Calculated properties

## initially bare Ru(10-10), after adsorbing 13.1 Br per nm², removal of one surface atom as RuBr4(g), 0.92 nm² cell
r2SCAN+rVV10 results
remark: not checked against measurements; a rebuilt layer, which a real surface needn't reach; an upper bound; r2SCAN+rVV10's magnetism here may be an artefact
lowest removal energy found among the sites, with any ligands supplied by the surface: 0.43 eV

## a-GeO<sub>2</sub>, reaction Ge-O + HCl → Ge-Cl + H-O of one molecule with one Ge-O bond, lowest obtained in a survey of bonds of the same type
r2SCAN+rVV10 results
remark: barely checked against measurements; a learned potential made the glass; probably about 0.2 eV too low, to judge by coupled cluster on molecules; a higher saddle may lie on the way
E(TS) − E(free molecule) − E(empty glass): -0.07 eV